Calculated properties

LDA gives a two-dimensional crystal of PbBr2 a CBM effective mass of 0.29 m_0. r2SCAN predicts that anatase HfO2 [I41/amd] (+1% biaxial strain in the (001) plane, other dimensions held) has a CBM effective mass of 0.62 m_0.